Computed values

r²SCAN predicts that InCr3Se3 (P6_3/m, #176) has a calculated VBM–CBM gap of 0.71 eV.

r²SCAN gives ScPt2Si3 (C2/m, #12) an elastic modulus c46 of -3.6 GPa.

r²SCAN+rVV10 gives Cs2LiAlP2 (Ibam, #72) a m_e*[100] of 0.51 m0, a m_e*[001] of 0.52 m0 and a m_e* along b of 3.4 m0.

r²SCAN predicts that LiIrB (Fddd) has an Ir-5d N(E_F) per eV per Ir atom of 0.12 and a B-2p N(E_F) per eV per B atom of 0.086.

r²SCAN+rVV10 predicts that Ca2Mg2Bi3 (C2/m) has a cell volume per atom of 30.1 Å3/atom.

r²SCAN+rVV10 predicts that C16H13NO (P-1, #2) has an electron DOS effective mass of 4.4 m0, an effective density of states for electrons at T = 300 K of 2.3e+20 per cm³, a splitting between the lowest and second-lowest conduction bands of 0.41 eV, a valence-band hole effective mass of 4.7 m0, a hole DOS effective mass of 6.8 m0 and a N_v at 300 K of 4.5e+20 per cm³.

r²SCAN gives Cu3Ga (I4/mmm) (remark: metallic, and in good metals electrons carry most of the heat) a bulk/shear modulus ratio of 3.61, a speed of longitudinal sound waves of 4.79 km/s, a transverse acoustic velocity of 2.15 km/s, an average acoustic velocity of 2.43 km/s, a Θ_D of 315 K and a κ_ph,min of 0.96 W/(m K).

r²SCAN predicts that EuRhAl4Si2 (P4/mmm) has a reflectivity (450 nm) of 51 %, a reflectivity (550 nm) of 52 %, a reflectivity (633 nm) of 52 % and a reflectivity (650 nm) of 52 %.

r²SCAN+U gives Mn5(SO4)(OH)8 (P-1, #2) an electron effective mass at 16° from [101] of 0.50 m0 and an electron effective mass perpendicular to that direction of 0.47 m0.

r²SCAN predicts that Y3Rh8Pd (R3m, #160) has a closest Rh–Rh contact distance of 2.60 Å, a shortest Rh–Pd distance of 2.87 Å and a shortest Y–Rh distance of 2.93 Å.

r²SCAN+rVV10 shifted to the HSE06 gap predicts that C14H4N2O8Pb2 (C2/c, #15) has a static refractive index n(0) of 1.92, an optical dielectric constant of 3.68, a refractive index at 589 nm of 1.99, a long-wavelength birefringence of 0.315, a refractive-index anisotropy at 589 nm of 0.357 and an Abbe number of 18.

r²SCAN+rVV10 predicts that C18H26CuN4O4 (P-1, #2) has an elastic modulus c24 of -1.5 GPa, an elastic modulus c25 of -4.2 GPa, an elastic modulus c26 of 3.7 GPa, an elastic modulus c34 of -2.8 GPa, an elastic modulus c35 of 0.4 GPa and an elastic modulus c36 of -2.0 GPa.